* BH overlayer on Mo(110), 1.12 nm² cell: RPBE//rev-vdW-DF2 (remark: lies above a mixture of thinner and denser layers in rev-vdW-DF2) mean energy of formation per adsorbate from BH$_3$(g) and H$_2$(g) at 2.7 per nm² -1.63 eV, mean energy of formation per adsorbate from BH$_3$(g) and H$_2$(g) at 15.2 per nm² -1.47 eV
* acac overlayer on the mixed Al/Co termination of CoAl(110), 1.6 nm² cell, acac: acetylacetonate: r2SCAN+rVV10//rev-vdW-DF2 (remark: not checked against measurements; at best metastable in rev-vdW-DF2; the slab's lower magnetic state isn't used) adsorbate formation energy, averaged over all adsorbates at 2.5/nm², with respect to CH$_4$(g), H$_2$O(g) and H$_2$(g) 4.06 eV
* CN adlayer on the Si-terminated MoSi$_2$(112) surface (tetragonal phase), 1.24 nm² cell: optB88-vdW//rev-vdW-DF2 (remark: not checked against measurements; the surface itself rearranges; lies above a mixture of thinner and denser layers in rev-vdW-DF2; may be far too high, as forms that rebuild the surface were set aside) adsorbate formation energy, averaged over all adsorbates at 12.9/nm², with respect to CH$_4$(g), NH$_3$(g) and H$_2$(g) 2.72 eV
* an adlayer of RhCp on Rh(211), 1.07 nm² cell: r2SCAN+rVV10//rev-vdW-DF2 (remark: not checked against measurements; the slab's lower magnetic state isn't used) ΔE$_f$ per adsorbate at 0.9 nm^-2 vs. Rh(s), CH$_4$(g), H$_2$(g), mean 4.52 eV, ΔE$_f$ per adsorbate at 1.9 nm^-2 vs. Rh(s), CH$_4$(g), H$_2$(g), mean 4.54 eV, ΔE$_f$ per adsorbate at 2.8 nm^-2 vs. Rh(s), CH$_4$(g), H$_2$(g), mean 4.67 eV, ΔE$_f$ per adsorbate at 3.7 nm^-2 vs. Rh(s), CH$_4$(g), H$_2$(g), mean 4.97 eV
* an adlayer of Me-amd on Al/Ni-terminated NiAl(110), 0.94 nm² cell, Me-amd: N,N'-dimethylacetamidinate: r2SCAN+rVV10//rev-vdW-DF2 (remark: not checked against measurements; the surface itself rearranges; a forced packing, past saturation) adsorbate formation energy, averaged over all adsorbates at 5.3/nm², with respect to CH$_4$(g), NH$_3$(g) and H$_2$(g) 5.68 eV
* Me-amd adlayer on Ni(111), 1.32 nm² cell, Me-amd: N,N'-dimethylacetamidinate: r2SCAN+rVV10//rev-vdW-DF2 (remark: not checked against measurements) adsorbate formation energy, averaged over all adsorbates at 0.8/nm², with respect to CH$_4$(g), NH$_3$(g) and H$_2$(g) 3.33 eV, adsorbate formation energy, averaged over all adsorbates at 1.5/nm², with respect to CH$_4$(g), NH$_3$(g) and H$_2$(g) 3.38 eV, adsorbate formation energy, averaged over all adsorbates at 2.3/nm², with respect to CH$_4$(g), NH$_3$(g) and H$_2$(g) 3.43 eV
* adlayer of MeCp on Si-terminated HfSi(210) (axes b < c < a), 1.07 nm² cell: rev-vdW-DF2 (remark: not checked against measurements) mean energy of formation per adsorbate from CH$_4$(g) and H$_2$(g) at 0.9 per nm² 4.84 eV, mean energy of formation per adsorbate from CH$_4$(g) and H$_2$(g) at 1.9 per nm² 4.88 eV, mean energy of formation per adsorbate from CH$_4$(g) and H$_2$(g) at 2.8 per nm² 5.15 eV, mean energy of formation per adsorbate from CH$_4$(g) and H$_2$(g) at 3.7 per nm² 5.54 eV
* I/γ-TiAl(110) (Al-terminated), 1.37 nm² cell: r2SCAN+rVV10//rev-vdW-DF2 (remark: not checked against measurements; the surface itself rearranges; the slab's lower magnetic state isn't used) average formation energy per adsorbate at a coverage of 4.4 nm⁻², relative to gas-phase I2 -1.57 eV, average formation energy per adsorbate at a coverage of 5.1 nm⁻², relative to gas-phase I2 -1.55 eV, average formation energy per adsorbate at a coverage of 6.6 nm⁻², relative to gas-phase I2 -1.57 eV, average formation energy per adsorbate at a coverage of 7.3 nm⁻², relative to gas-phase I2 -1.49 eV
* Si-terminated CoSi$_2$(111) with an adlayer of NH$_2$, 1.12 nm² cell: optB88-vdW//rev-vdW-DF2 (remark: not checked against measurements; the surface itself rearranges) mean energy of formation per adsorbate from NH$_3$(g) and H$_2$(g) at 9.9 per nm² -0.65 eV, mean energy of formation per adsorbate from NH$_3$(g) and H$_2$(g) at 11.7 per nm² -0.60 eV, mean energy of formation per adsorbate from NH$_3$(g) and H$_2$(g) at 12.6 per nm² -0.50 eV, mean energy of formation per adsorbate from NH$_3$(g) and H$_2$(g) at 16.1 per nm² -0.05 eV
* CH$_3$C adlayer on the Si-terminated TiSi(210) surface (b < c < a), 0.97 nm² cell: rev-vdW-DF2 (remark: not checked against measurements; a forced packing, past saturation) mean energy of formation per adsorbate from CH$_4$(g) and H$_2$(g) at 11.3 per nm² 2.79 eV
* an adlayer of atomic I on Hf/N-terminated HfN(100), 1.03 nm² cell: r2SCAN+rVV10//rev-vdW-DF2 (remark: not checked against measurements; lies above a mixture of thinner and denser layers in rev-vdW-DF2; the program warned about an electronic state) average formation energy per adsorbate at a coverage of 6.8 nm⁻², relative to gas-phase I2 -2.41 eV
* Al-terminated Al$_3$Ta(110) with an adlayer of CH, 1.4 nm² cell: r2SCAN+rVV10//rev-vdW-DF2 (remark: not checked against measurements; the surface itself rearranges) mean energy of formation per adsorbate from CH$_4$(g) and H$_2$(g) at 8.6 per nm² 1.79 eV, mean energy of formation per adsorbate from CH$_4$(g) and H$_2$(g) at 9.3 per nm² 1.81 eV, mean energy of formation per adsorbate from CH$_4$(g) and H$_2$(g) at 10.0 per nm² 1.85 eV
* Al-terminated Al$_3$Ti(110) with an adlayer of OH, 1.4 nm² cell: optB88-vdW//rev-vdW-DF2 (remark: not checked against measurements; the surface itself rearranges; lies above a mixture of thinner and denser layers in rev-vdW-DF2) mean energy of formation per adsorbate from H$_2$O(g) and H$_2$(g) at 6.4 per nm² -1.46 eV, mean energy of formation per adsorbate from H$_2$O(g) and H$_2$(g) at 8.6 per nm² -1.49 eV
* layer of N(CH$_3$)$_2$ adsorbed on the silicon/titanium-terminated (131) face of TiSi$_2$ in the C54 structure (indexed with a < b < c), 1.11 nm² cell: RPBE//rev-vdW-DF2 (remark: not checked against measurements; a forced packing, past saturation) adsorbate formation energy, averaged over all adsorbates at 6.3/nm², with respect to CH$_4$(g), NH$_3$(g) and H$_2$(g) 3.19 eV
* adlayer of atomic Sc on Sc/Si-terminated ScSi(010) (axes c < a < b), 1.16 nm² cell: rev-vdW-DF2 (remark: not checked against measurements; at best metastable in rev-vdW-DF2; the program warned about an electronic state) adsorbate formation energy averaged over the layer, 12.0 nm⁻², taking Sc(s) as the zero of energy for Sc 0.23 eV
* CN adsorbed on Ni-terminated δ-Ni$_2$Si(100) (axes b < a < c), 1.05 nm² cell: optB88-vdW//rev-vdW-DF2 (remark: not checked against measurements; the surface itself rearranges; at best metastable in rev-vdW-DF2) adsorbate formation energy, averaged over all adsorbates at 9.6/nm², with respect to CH$_4$(g), NH$_3$(g) and H$_2$(g) 2.81 eV
* CH overlayer on Pt(111), 1.29 nm² cell: RPBE//rev-vdW-DF2 (remark: lies above a mixture of thinner and denser layers in rev-vdW-DF2) mean energy of formation per adsorbate from CH$_4$(g) and H$_2$(g) at 13.2 per nm² 2.04 eV
* CN overlayer on Ru(10$\bar{1}$1), 0.93 nm² cell: RPBE//rev-vdW-DF2 adsorbate formation energy, averaged over all adsorbates at 9.7/nm², with respect to CH$_4$(g), NH$_3$(g) and H$_2$(g) 2.76 eV, adsorbate formation energy, averaged over all adsorbates at 10.8/nm², with respect to CH$_4$(g), NH$_3$(g) and H$_2$(g) 2.97 eV
* an adlayer of CH3C on Si-terminated Mo5Si3(110), 1.01 nm² cell: rev-vdW-DF2 (remark: not checked against measurements) mean energy of formation per adsorbate from CH$_4$(g) and H$_2$(g) at 1.0 per nm² 1.36 eV, mean energy of formation per adsorbate from CH$_4$(g) and H$_2$(g) at 3.0 per nm² 1.33 eV, mean energy of formation per adsorbate from CH$_4$(g) and H$_2$(g) at 4.0 per nm² 1.44 eV, mean energy of formation per adsorbate from CH$_4$(g) and H$_2$(g) at 6.0 per nm² 1.55 eV, mean energy of formation per adsorbate from CH$_4$(g) and H$_2$(g) at 7.0 per nm² 1.67 eV, mean energy of formation per adsorbate from CH$_4$(g) and H$_2$(g) at 8.0 per nm² 1.78 eV
* Cp overlayer on the mixed Ni/Si-terminated (111) face of NiSi, 1.54 nm² cell: r2SCAN+rVV10//rev-vdW-DF2 (remark: not checked against measurements; the surface itself rearranges; lies above a mixture of thinner and denser layers in rev-vdW-DF2) mean energy of formation per adsorbate from CH$_4$(g) and H$_2$(g) at 3.2 per nm² 5.39 eV
* overlayer of C atoms on β-Mo$_2$N(001) (mixed Mo/N termination), 1.08 nm² cell: optB88-vdW//rev-vdW-DF2 (remark: not checked against measurements; the surface itself rearranges; may be far too high, as forms that rebuild the surface were set aside) mean energy of formation per adsorbate from CH$_4$(g) and H$_2$(g) at 8.3 per nm² 1.26 eV, mean energy of formation per adsorbate from CH$_4$(g) and H$_2$(g) at 9.3 per nm² 1.36 eV, mean energy of formation per adsorbate from CH$_4$(g) and H$_2$(g) at 11.1 per nm² 1.78 eV
* adsorption layer of CH$_3$O on the (10$\bar{1}$1) facet of epsilon-phase TaN with nitrogen termination, 1.12 nm² cell: optB88-vdW//rev-vdW-DF2 (remark: not checked against measurements) adsorbate formation energy, averaged over all adsorbates at 8.9/nm², with respect to CH$_4$(g), H$_2$O(g) and H$_2$(g) -0.64 eV, adsorbate formation energy, averaged over all adsorbates at 10.7/nm², with respect to CH$_4$(g), H$_2$O(g) and H$_2$(g) -0.33 eV
* C adatom overlayer on W(110), 1.14 nm² cell: RPBE//rev-vdW-DF2 (remark: the surface itself rearranges) mean energy of formation per adsorbate from CH$_4$(g) and H$_2$(g) at 7.0 per nm² 1.19 eV, mean energy of formation per adsorbate from CH$_4$(g) and H$_2$(g) at 10.5 per nm² 1.36 eV, mean energy of formation per adsorbate from CH$_4$(g) and H$_2$(g) at 12.3 per nm² 1.46 eV, mean energy of formation per adsorbate from CH$_4$(g) and H$_2$(g) at 13.2 per nm² 1.52 eV
* NiSi$_2$(111)-Si surface carrying an atomic Ni adlayer, 1.15 nm² cell: RPBE//rev-vdW-DF2 (remark: not checked against measurements; the surface itself rearranges; may be far too high, as forms that rebuild the surface were set aside) adsorbate formation energy averaged over the layer, 23.4 nm⁻², taking Ni(s) as the zero of energy for Ni -0.07 eV
* SiH adsorbed on Ru/Si-terminated CsCl-type RuSi(110), 0.97 nm² cell: r2SCAN+rVV10//rev-vdW-DF2 (remark: not checked against measurements; the surface itself rearranges) mean energy of formation per adsorbate from SiH$_4$(g) and H$_2$(g) at 6.2 per nm² -0.72 eV, mean energy of formation per adsorbate from SiH$_4$(g) and H$_2$(g) at 10.3 per nm² -0.51 eV, mean energy of formation per adsorbate from SiH$_4$(g) and H$_2$(g) at 12.3 per nm² -0.37 eV, mean energy of formation per adsorbate from SiH$_4$(g) and H$_2$(g) at 14.4 per nm² -0.28 eV, mean energy of formation per adsorbate from SiH$_4$(g) and H$_2$(g) at 16.5 per nm² -0.10 eV
* adlayer of CuCp on Al-terminated θ-CuAl2(001), 1.83 nm² cell: RPBE//rev-vdW-DF2 (remark: not checked against measurements; lies above a mixture of thinner and denser layers in rev-vdW-DF2) ΔE$_f$ per adsorbate at 1.1 nm^-2 vs. Cu(s), CH$_4$(g), H$_2$(g), mean 6.53 eV, ΔE$_f$ per adsorbate at 2.2 nm^-2 vs. Cu(s), CH$_4$(g), H$_2$(g), mean 6.69 eV
* an adlayer of Al(CH3) on Cu(111), 0.9 nm² cell: optB88-vdW//rev-vdW-DF2 (remark: not checked against measurements; the surface itself rearranges; at best metastable in rev-vdW-DF2) ΔE$_f$ per adsorbate at 12.2 nm^-2 vs. Al(s), CH$_4$(g), H$_2$(g), mean 0.50 eV
* an adlayer of SiH on Si-terminated Mo3Si(110), 1.35 nm² cell: rev-vdW-DF2 (remark: not checked against measurements) mean energy of formation per adsorbate from SiH$_4$(g) and H$_2$(g) at 14.0 per nm² -0.24 eV
* an adlayer of OH on Si-terminated ZrSi2(021) (axes c < a < b), 0.92 nm² cell: rev-vdW-DF2 (remark: not checked against measurements) mean energy of formation per adsorbate from H$_2$O(g) and H$_2$(g) at 1.1 per nm² -1.46 eV, mean energy of formation per adsorbate from H$_2$O(g) and H$_2$(g) at 4.4 per nm² -1.26 eV
* NH adsorbate layer on Si-terminated PtSi(011), indexed with b < a < c, 1.58 nm² cell: r2SCAN+rVV10//rev-vdW-DF2 (remark: not checked against measurements; the surface itself rearranges; at best metastable in rev-vdW-DF2; lies above a mixture of thinner and denser layers in rev-vdW-DF2; may be far too high, as forms that rebuild the surface were set aside) mean energy of formation per adsorbate from NH$_3$(g) and H$_2$(g) at 12.7 per nm² 0.44 eV
* SiH adsorbate layer on Si-terminated IrSi(011), indexed with b < a < c, 1.57 nm² cell: r2SCAN+rVV10//rev-vdW-DF2 (remark: not checked against measurements; at best metastable in rev-vdW-DF2) mean energy of formation per adsorbate from SiH$_4$(g) and H$_2$(g) at 5.1 per nm² -1.26 eV, mean energy of formation per adsorbate from SiH$_4$(g) and H$_2$(g) at 10.2 per nm² -0.71 eV
* adlayer of tmm on Al-terminated RuAl(100), 1.07 nm² cell, tmm: trimethylenemethane: rev-vdW-DF2 (remark: not checked against measurements) mean energy of formation per adsorbate from CH$_4$(g) and H$_2$(g) at 0.9 per nm² 2.56 eV, mean energy of formation per adsorbate from CH$_4$(g) and H$_2$(g) at 1.9 per nm² 2.52 eV, mean energy of formation per adsorbate from CH$_4$(g) and H$_2$(g) at 2.8 per nm² 2.55 eV, mean energy of formation per adsorbate from CH$_4$(g) and H$_2$(g) at 3.7 per nm² 3.03 eV